DFT results

Crystal, Symmetry, Case, Method, Remark, Result
V5Ge, #65, "(100) slab, 8.2 Å thick layer", DFT (r2SCAN), -, mean distance to the nearest neighbour 2.506 Å; distance between the film's outermost nuclei 6.222 Å; shortest distance between two atoms 2.480 Å
CoPd5HfGe4, #38, -, DFT (r2SCAN), -, mean distance from Pd to its 11 nearest neighbours 2.770 Å
Ta2Pt9In, P4/mmm, "Zr substituting for Ta, 1 in 4", DFT (r2SCAN), -, density of states within about 0.4 eV of the Fermi level 0.459 states/eV per atom
Hf2Ta2C3, #160, "(11-20) slab, 6.4 Å thick layer", BEEF-vdW, doubtful: it includes the strain energy of another functional's geometry, surface energy 3.21 J/m²
Ag3HfF7, #8, -, DFT (r2SCAN), -, theoretical widest gap near the Fermi level 2.040 eV; theoretical gap between filled and empty levels 2.040 eV
Nb11ReAl4, #9, far configuration, DFT-PBEsol, "doubtful: the cell, or its vacuum, may be too small for this result", interaction energy of the pair (negative for attraction) -0.064 eV
Cu2ZnSnSe4, #121, "chlorine atom occupying a selenium lattice site (ClSe), 1 of 16 replaced", hybrid DFT (HSE06), -, theoretical gap between filled and empty levels 0.000 eV
ScOF, Fddd, "neutral F vacancy, 48-atom cell", r²SCAN+D3(BJ)-ATM, -, net spin moment of the cell 1 μB; largest spin moment on one atom 0.120 μB
Ti3Co5Al2, #123, -, PET-OMat-S (machine-learned potential), -, volume 12.6 Å³ per atom
In3Te4, R-3m, "Ga substituting for In (site 1 of 2), 1 in 12", rVV10, -, density of states within about 0.4 eV of the Fermi level 0.341 states/eV per atom
La2Pd3InSi4, P-4m2, "Ag substituting for Pd (5-fold site), 1 in 12", DFT (r2SCAN), -, lattice constant a 4.299 Å; lattice constant c 10.44 Å; mean distance from the doped site to its 5 nearest neighbours 2.554 Å; change in volume per atom 0.668 %
Ti3Zn2Ga, #123, "(110) slab, 7.9 Å thick layer", PET-MAD-S 1.6 (machine-learned potential), -, surface energy 1.89 J/m²